Q: What does the Bethe-Salpeter equation (on r²SCAN's bands, from G0W0's gap) give for Sr₉Y₂O₁₂ [No. 164] (gap: G0W0)?
A: The calculated first bright exciton energy (based on the G0W0 gap) is 5.27 eV.

Q: What does HSE06 hybrid DFT give for Ge₂Si [No. 36]?
A: The calculated minimum vertical gap between the valence and conduction bands is 0.82 eV, the calculated electronic band gap E_g with SOC included is 0.70 eV, the calculated density is 4.39 g/cm3 and the E_hull (compound itself excluded from the hull) is 26 meV per atom.